DFT results

aqueous cleavage of the Si-H bond of Si(OSiH3)2(SiH3)-H (a cluster model of silicon's native oxide) by F⁻, extra explicit waters: 3, etchant: 1 M, mechanism: associative
functional: B3LYP-D4/C-PCM
remark: this method missed its lab check
rise in G at 25 °C evaluated between the same two points as the ωB97M-V barrier: 95.0 kJ/mol

surface reaction CH$_4$(ads) → CH$_3$(ads) + H(ads) on NiAl(110) (Al/Ni termination, Al precoverage 12.8 nm⁻²), lateral cell area: 0.94 nm²
functional: RPBE//rev-vdW-DF2
forward barrier E$_a$,fwd, referenced to the adsorbed reactant: 1.67 eV
transition-state energy referenced to the vapour-phase reactant: 1.71 eV
E$_{TS}$(covered) − E$_{TS}$(clean), both relative to the gas phase: 0.00 eV

Cu/θ-TaN(0001) (single adatom, clean Ta-terminated surface)
functional: transition-state theory on RPBE with rev-vdW-DF2's prefactor
remark: the same calculation in r2SCAN+rVV10 missed its lab check on barriers
single-path hopping rate in the most favourable direction at 25 °C: 6.5e+09 s⁻¹
single-path hopping rate in the most favourable direction at 100 °C: 2.1e+10 s⁻¹
single-path hopping rate in the most favourable direction at 250 °C: 7.7e+10 s⁻¹

w-ZnO containing uncompensated V_O at 6.25% of the O sites, supercell of Zn$_{48}$O$_{45}$, σ$_{ij}$ = 0 for all components
functional: PBEsol
remark: not checked against measurements
electromechanical coupling factor kt²: 5.9 %

bare Ru(0001) surface, reaction [CHO2]* + Ru(tmm)(CO)3 → [CHO2]Ru(tmm)(CO)2* + CO (Ru(tmm)(CO)3 = tricarbonyl(trimethylenemethane)ruthenium) at a full inhibitor layer of HCOOH (bound by HCOOH → CHO2* + ½ H2; 7.6 per nm²), less one molecule per cell,, at a gas pressure of 10 Pa, in a 1.57 nm² simulation cell
functional: transition-state theory on rev-vdW-DF2//r2SCAN+rVV10
remark: not checked against measurements; from a constrained structure, not a true saddle; the final products' energy is unknown; with estimated vibrations
log10(r$_{net}$ / s⁻¹) per site at 150 °C, competing reactions neglected: -26.1
log10(r$_{net}$ / s⁻¹) per site at 250 °C, competing reactions neglected: -21.4
log10(r$_{net}$ / s⁻¹) per site at 350 °C, competing reactions neglected: -18.1

a-InGaZnO$_4$ (cooling rate 270 K/ps), O atom (bonded to 1 In, 1 Ga and 1 Zn; 2.59 Å from the defect) at an O vacancy holding one H (charge -1; as H on metal; the missing O was bonded to 1 In, 1 Ga and 2 Zn; nearest metals Ga at 1.9 Å, Zn at 2.1 Å, In at 2.3 Å, Ga at 2.4 Å and Zn at 2.5 Å)
functional: LAK on r2SCAN geometries
remark: such values missed their lab check; a learned potential made the glass; metals trap two of the electrons, and in HSE06 such forms are almost never as stable as charge +1
C_Q(¹⁷O): 4.54 MHz

α-gallium nitride, nitrogen vacancy (V$_{\mathrm{N}}$), charge 0, spin 1/2, about Cs symmetry, nucleus: Ga with 3 N at 1.94 to 2.00 Å, 2.96 Å from the atom with the most spin
functional: PBEsol on HSE06 geometries
remark: the isotropic part lacks core polarization
gallium-69 contact hyperfine constant: 675 MHz
⁶⁹Ga anisotropic hyperfine parameter b (A∥ = a + 2b): 25.2 MHz

gas-phase conversion of Rh(CH$_2$CHCH$_2$)(CO)$_2$ to RhI(CO)$_2$ via protonolysis by HI with release of CH$_3$CHCH$_2$
functional: transition-state theory with Eckart tunneling on r2SCAN-D4//ωB97X-D3(BJ)
remark: the same calculation in ωB97M-V missed its lab check on rates
decadic logarithm of the reaction rate constant in cm³ per molecule per second at 100 °C in the high-pressure limit: -16.2
decadic logarithm of the reaction rate constant in cm³ per molecule per second at 200 °C in the high-pressure limit: -15.7
decadic logarithm of the reaction rate constant in cm³ per molecule per second at 300 °C in the high-pressure limit: -15.3
decadic logarithm of the reaction rate constant in cm³ per molecule per second at 400 °C in the high-pressure limit: -15.1

defect complex V_O + 2 H near the heterointerface of an amorphous HfO$_2$ film on amorphous In$_2$O$_3$, d$_{int}$ = 2.0 Å (in a-HfO$_2$, from interface #1)
functional: HSE06
remark: one site in one model; a lower structure may be missing; the passivant doesn't stay bonded at the defect; not checked against measurements
binding energy (positive if bound) relative to 2 separate atoms of interstitial H 5.4 Å into the amorphous HfO$_2$, Fermi level at the VBM of amorphous In$_2$O$_3$: 0.87 eV
dissociation energy into 2 separate interstitial H atoms 5.4 Å into amorphous HfO$_2$ (positive if bound), Fermi level at the conduction band minimum of amorphous In$_2$O$_3$: 0.87 eV

amorphous In-Ga-Zn oxide (In:Ga:Zn = 2:1:2), Zn atom (bonded to 4 O at 1.92 to 1.99 Å), defect-free, quenched sample 1
functional: HSE06 on r2SCAN geometries
remark: such values missed their lab check; a learned potential made the glass
QCC C_Q for Zn-67: 16.2 MHz

β-Si$_3$N$_4$(0001) with surface group densities of 6.0 nm⁻² (OH) and 6.0 nm⁻² (NH), reaction O-H* + butanal → O-(butanal·H)*, slab cell with a surface area of 1.50 nm²
functional: ωB97M-V//r2SCAN+rVV10 with a CCSD(T) cluster correction
remark: not checked against measurements; the slab has a lower form
energy of the adsorbed products relative to the separated reactants: -0.88 eV

substrate-free ZrO$_2$ film with a thickness of 8 cation layers, cut parallel to the (011) plane of the polar Pca21 crystal, c-axis polarization, 1 H$_2$O added to each side of the slab, in-plane cell area 38 Å²
functional: LDA on r2SCAN+rVV10 geometries
remark: not checked against measurements
ΔE$_{bulk}$ of the parent phase relative to the m-phase (P21/c): 40.1 meV per cation

AlBrCl$_2$ surface species on an Al$_3$Ti(110) slab with aluminum termination
functional: rev-vdW-DF2
ΔZPVE on adsorption: 0 eV
Bader net charge Q$_{ads}$: -1.22 e
Δφ on adsorption at 1.4 nm² per adsorbate: 0.56 eV
highest adsorbate normal-mode frequency (harmonic approximation): 355 cm-1

Ga_Se defect in a free-standing GaSe monolayer
functional: r2SCAN+rVV10+SOC
remark: such values missed their lab check
(0/-) acceptor level above the valence band: 1.29 eV
(0/-) acceptor level below the conduction band: 1.28 eV
(0/-1) transition level referenced to vacuum: -4.77 eV

gas-phase reaction e + SbH$_2$I → SbH$_2$ + I⁺ + 2e
functional: r2SCAN-D4//ωB97X-D3(BJ)
remark: not checked against measurements
thermochemical threshold E$_{th}$(0 K): 12.47 eV

isolated neutral Na–Ta diatomic system, pair energy minus the sum of the isolated-atom energies, lowest state found
functional: scalar-relativistic PBE0
remark: not checked against measurements
E$_{int}$ at R = 0.6 Å: 634.2 eV
E$_{int}$ at R = 0.7 Å: 361.9 eV
E$_{int}$ at R = 0.8 Å: 219.4 eV

gaseous Hf(NCO)3⁻, singlet, anion of: tris(isocyanato)hafnium
functional: ωB97X-D3(BJ)
central atom–ligand distance d(Hf–N): 2.089 Å
bond angle ∠(N–Hf–N): 120 °

pristine Rh(111), surface Rh atom (bonded to 9 Rh, and to 2 C of the adsorbate; 0.1 Å below the adsorbate-free surface's top heavy atom; one of 2 alike) beside intact adsorbed benzotriazole, adsorbed at an areal density of 1.01/nm²
functional: r2SCAN+rVV10
shortest Rh-Rh bond distance: 2.58 Å
longest Rh–Rh bond length: 2.81 Å
Rh(surface)-C(adsorbate) bond distance: 2.18 Å

single F-for-O substitution in an amorphous oxide with cation composition In:Ga:Zn = 3:2:1, parent site O, CN = 3: Ga (1.82 Å), Zn (1.88 Å), In (2.14 Å)
functional: r2SCAN
remark: a learned potential made the glass; not checked against measurements; one site in one model; in a larger cell the conduction band may take its electrons
(+/-) transition level below the conduction band: -1.02 eV

4H-silicon carbide, phosphorus dopant on a silicon site adjacent to a fluorine dopant on a carbon site (P$_{\mathrm{Si}}$–F$_{\mathrm{C}}$), 4H polytype, charge +1, spin 1/2, on the hexagonal site of Si and the quasi-cubic site of C, about C1 symmetry, nucleus: Si with 3 C at 1.86 to 1.88 Å, with the most spin
functional: HSE06
site spin magnetisation (Voronoi-cell integration): 0.434 electrons
local s-channel spin population (PAW-sphere projection): 0.048 electrons
p-projected spin magnetization within the atom's PAW sphere: 0.181 electrons

SiF$_4$ surface species on a TaSi$_2$(10$\bar{1}$2) slab with silicon termination
functional: optB88-vdW//rev-vdW-DF2
remark: the same calculation in rev-vdW-DF2 missed its lab check
surface binding energy of the adsorbate, E$_b$ (negative if bound): -0.30 eV
formation energy relative to HF(g), SiH$_4$(g) and H$_2$(g): -5.66 eV

bare W(110), reaction MoCl5 → MoCl4* + Cl* at a full inhibitor layer of CF3COOH (bound by CF3COOH → C2OF3* + O* + ½ H2; 3.4 per nm²), 1.48 nm² cell
functional: r2SCAN+rVV10
remark: not checked against measurements; from a constrained structure, not a true saddle
ΔE‡ relative to the separated reactants: -1.39 eV
ΔE‡ shift of the TS level by the inhibitor (inhibited − uninhibited, best site on each): 5.37 eV

decomposition of adsorbed Al(N(CH$_3$)$_2$)(acac) to adsorbed Al(acac) and N(CH$_3$)$_2$ fragments on Al$_3$Sc(111) with Al/Sc termination, acac: acetylacetonate
functional: optB88-vdW//rev-vdW-DF2
remark: this method puts whole depositions too far uphill
reaction energy with each species adsorbed separately: 0.60 eV

bare (110) surface of rutile GeO$_2$, etch step *Ge + *OH + HF(g) → *Ge-F + H2O(g) (HF turning OH into H2O; once the site has reacted with 1 HF), A = 1.07 nm² per surface cell
functional: ωB97M-V//r2SCAN+rVV10
remark: not checked against measurements; a better way to the gas may need less; sensitive to the slab's thickness
overall activation barrier including product desorption (maximum energy increase from any state to a subsequent one): 2.15 eV